Calculated properties

- monoclinic Nb$_2$WSe$_4$S$_2$ (Cm): rVV10 density of states within about 0.4 eV of the Fermi energy 0.346 states/eV per atom
- monoclinic YFeF$_6$ (C2/m), (100) face, d$_{slab}$ = 7.9 Å: HSE06 electron affinity (EA) 8.0 eV
- monoclinic SrBiO$_3$ (C2/c), As$_\text{Bi}$ (site 2 of 2), site fraction 1/8: DD-RSH-CAM calculated width of the largest electronic gap close to E$_F$ 1.724 eV, calculated energy separation between the highest filled and lowest empty states 1.724 eV
- hexagonal Ti$_2$VS$_3$ (P6$_3$22): HSE06 (remark: doubtful: it includes the strain energy of another functional's geometry) heat of formation -1.3 eV atom⁻¹
- PbO2 (Pnma), Co substituting for Pb, 1 in 8: PBEsol substitutional energy 0.7 eV
- HfPdAgIn (F-43m), (110) surface, 7.0 Å film: HSE06 (remark: doubtful: it includes the strain energy of another functional's geometry) surface formation energy 1.4 J m⁻²
- tetragonal WFe$_2$Al (P4/mmm), (110) face, d$_{slab}$ = 8.1 Å: HSEsol density of states within about 0.2 eV of the Fermi energy 0.259 states/eV per atom
- Rh₂ZnB (1 1 0) (Cmcm), 8.4 Å film: PBEsol density of states within about 0.2 eV of the Fermi energy 0.439 states/eV per atom
- orthorhombic Ca$_2$IrPtSn$_4$ (Amm2): r²SCAN V/N 23 A^3/atom
- tetragonal Ti$_3$RhZn$_2$ (P4mm), Hg$_\text{Zn}$ (next to 1 Rh, 9 Ti and 4 Zn), site fraction 1/8: r²SCAN density of states within about 0.4 eV of the Fermi energy 0.695 states/eV per atom
- monoclinic Ba$_4$TeSe$_3$S$_4$ (Cm): SCAN+rVV10 (remark: doubtful: it includes the strain energy of another functional's geometry) mixing energy relative to BaSeS and BaTeS in the Cmcm structure 1.968 meV atom⁻¹
- monoclinic Sr$_3$Rh$_7$Cu$_2$ (C2/m): r²SCAN lattice constant a 9.311 Å, b lattice parameter 5.376 Å, unit cell dimension c 9.060 Å